| compound | space group | system | functional | remark | result |
|---|---|---|---|---|---|
| ilmenite-type zinc metasilicate | R-3, #148 | Co at the Zn position (CoZn), 1 in 8 | BLYP+U | - | net spin magnetisation per cell 3 Bohr magnetons; largest atomic spin magnetic moment 2.772 Bohr magnetons |
| orthorhombic CaCl2 (calcium dichloride) | Pbcn, #60 | Sc at the Ca position (ScCa), 1 in 8 | DFT-PBEsol | - | net spin magnetisation per cell 1 Bohr magnetons; largest atomic spin magnetic moment 0.653 Bohr magnetons |
| orthorhombic ZnCd3S2Te2 | Pmm2, #25 | neutral Te-on-Cd antisite (TeCd) (next to 4 S), 32-atom cell | DFT-r2SCAN | - | net spin magnetisation per cell 2 Bohr magnetons; largest atomic spin magnetic moment 0.703 Bohr magnetons |
| monoclinic ZnSr2NSb | P2_1/m, #11 | neutral Sb-on-Zn antisite (SbZn), 30-atom cell | DFT-PBEsol | doubtful: the moment doesn't fit the electron count, so bands are partly filled on this k-mesh | net spin magnetisation per cell 0.675 Bohr magnetons; largest atomic spin magnetic moment 0.094 Bohr magnetons |
| thortveitite-type YPS | - | Hf at the Y position (HfY), 1 in 6 | DFT-r2SCAN | - | net spin magnetisation per cell 1 Bohr magnetons |
| monoclinic RbFeS2 (rubidium iron sulfide) | C2/m, #12 | Br at the S position (BrS) (2-fold site), 1 in 20 | DFT-HSE06 | - | net spin magnetisation per cell 1 Bohr magnetons; largest atomic spin magnetic moment 3.497 Bohr magnetons |
| monoclinic Cu2InAlO4 (copper indium aluminum oxide) | P2/m, #10 | N at the O position (NO) (next to 1 Al, 1 Cu and 2 In), 1 in 16 | DFT-r2SCAN | - | net spin magnetisation per cell 1 Bohr magnetons; largest atomic spin magnetic moment 0.181 Bohr magnetons |
| TaCo2Ga | Fm-3m | Zr substituting for Ta, 1 in 8 | DFT-PBEsol | doubtful: the smearing may have much effect on the result | net spin magnetisation per cell 14.74 Bohr magnetons; largest atomic spin magnetic moment 0.959 Bohr magnetons |